First-principles data

At the r2SCAN level, tetragonal Ti4Rh5Zn in P4/mmm shows a field gradient Vzz (Zn) of -1.07 ×10²¹ V/m², a field gradient's asymmetry (Zn) of 0.00, a quadrupole coupling size (Zn) of 3.16 MHz and a highest NQR line (Zn) of 0.948 MHz.
At the r2SCAN level, Y2Ni2Zn3 in C2/m shows a field gradient Vzz (Y) of -3.51 ×10²¹ V/m², a field gradient's asymmetry (Y) of 0.71, a field gradient Vzz (Ni) of 4.83 ×10²¹ V/m², a field gradient's asymmetry (Ni) of 0.44, a quadrupole coupling size (Ni) of 18.9 MHz and a highest NQR line (Ni) of 9.77 MHz.
According to r2SCAN, orthorhombic BaAc2NpN5 in Immm has a distance to the next valence band of 0.18 eV.
According to r2SCAN, monoclinic Ta2V2C3 in C2/m has a reflectance (450 nm) of 48 %, a reflectance (550 nm) of 51 %, a reflectance (633 nm) of 53 % and a reflectance (650 nm) of 53 %.
At the r2SCAN level, tetragonal HgO in I4/mmm shows a unscreened plasma energy of free electrons of 2.62 eV, a least unscreened plasma energy over polarisations of 2.06 eV, a lowest plasmon of 0.92 eV, a width of clear window above plasmon of 0.48 eV, a sunlight absorbed by an opaque piece of 71 % and a daylight through a 10 nm film of 53 %.
According to HSE06, orthorhombic BaRh2Sn2 in Fddd has a computed band gap of 0.00 eV.
According to r2SCAN, rhombohedral ScZrNS in R3m has a unscreened plasma energy of free electrons of 1.89 eV, a least unscreened plasma energy over polarisations of 1.44 eV, a lowest plasmon of 19.43 eV, a sunlight absorbed by an opaque piece of 50 %, a daylight through a 10 nm film of 35 % and a width of hyperbolic range of 0.00 eV.
At the r2SCAN level, Ca2Cu3Si in P63/mmc shows an interband ε2 (0.5 eV) of 32, an interband ε2 (0.75 eV) of 29, an interband ε2 (1 eV) of 51, an interband ε2 (1.25 eV) of 24, an interband ε2 (1.5 eV) of 25 and an interband ε2 (2 eV) of 13.
At the r2SCAN+U level, orthorhombic EuNpO3 in Pnma shows a mean Bader basin volume (Eu) of 18.1 Å³, a mean Bader basin volume (Np) of 16.6 Å³ and a mean Bader basin volume (O) of 14.5 Å³.
At the r2SCAN level, CrRuAs2 in Pmn21 shows a nearest neighbours (Cr–As) of 2.45 Å and a nearest neighbours (Ru–As) of 2.47 Å.
At the r2SCAN+U+rVV10 shifted to the HSE06 gap level, monoclinic Ni(CH3O2N2)2·2H2O in C2/c shows a refractive index at long wavelengths of 1.61, an electronic permittivity of 2.58, a refractive index at 589 nm of 1.62, a birefringence at long wavelengths of 0.157, a birefringence at 589 nm of 0.164 and a Abbe number of 61.
At the r2SCAN+rVV10 level, rhombohedral CsAlSbH in R3m shows an elastic constant (C11) of 60.9 GPa, an elastic constant (C12) of 24.9 GPa, an elastic constant (C13) of 12.3 GPa, an elastic constant (C33) of 48.6 GPa, an elastic constant (C44) of 17.2 GPa and an elastic constant (C14) of 2.6 GPa.
According to r2SCAN, monoclinic Ni2RhIr2 in C2/m has a largest spin moment within a sphere of 0.22 μB.
According to r2SCAN+rVV10, Ba3Au4Sb4 in Immm has a permittivity at 633 nm (ε1) of 2.4 and a permittivity at 633 nm (ε2) of 13.
According to r2SCAN, spinel CdRh2O4 has a distance to the next valence band of 0.00 eV.
According to r2SCAN+rVV10 shifted to the HSE06 gap, orthorhombic Cs2RbMgI5 in Immm has an onset of direct absorption at 1 per μm of 4.24 eV, a computed onset above band gap of 0.20 eV, an onset of direct absorption at 10 per μm of 5.02 eV, a direct absorption at 589 nm of 0.00 per μm and an efficiency of an ideal solar cell 0.5 μm thick by direct absorption of 0.0 %.